Simulation summary

[PBEsol+D3(BJ)] NaMgSb [P4/nmm] (remark: doubtful: it includes the strain energy of another functional's geometry): heat of formation = -0.5 eV/atom